Formula & Symmetry & Case & Functional & Remark & Result \\
\hline
GaP (gallium phosphide) & - & pair made of H in an interstitial position and Te on the P site (H$_{i}$–Te$_{P}$), charge 0, atom: Te with 4 Ga at 2.61 to 3.03 Å, part of the defect & HSE06 ΔSCF on r²SCAN geometries & such values missed their lab check, which had only other elements; one k-point can split like atoms by about 0.3 eV & core-level Te 3d binding-energy shift (relative to Te on P's site at charge +1) -0.68 eV \\
CdTe (cadmium telluride) & - & H in an interstitial position (H$_{i}$), charge +1, atom: Te with 1 H at 1.67 Å and 3 Cd at 2.93 to 2.94 Å, 1.7 Å from the defect & PBEsol ΔSCF on r²SCAN geometries & such values missed their lab check, which had only other elements & core-level Te 3d binding-energy shift (relative to the perfect crystal) 1.11 eV \\
CuAu-I ordered In$_{0.5}$Ga$_{0.5}$As & P$\bar{4}$m2, no. 115 & pair made of the As vacancy and Te on the As site (V$_{As}$–Te$_{As}$), In and Ga in alternate (001) planes (the real alloy is mostly random), charge +2, atom: Te with 2 Ga at 2.71 to 2.75 Å and 2 In at 2.83 to 2.93 Å, part of the defect & r²SCAN ΔSCF & such values missed their lab check, which had only other elements; one k-point can split like atoms by about 0.3 eV & core-level Te 3d binding-energy shift (relative to Te on As's site at charge +1) 0.01 eV; initial-state part of the Te 3d shift (relative to Te on As's site at charge +1) 0.03 eV; final-state (screening) part of the Te 3d shift (relative to Te on As's site at charge +1) -0.02 eV \\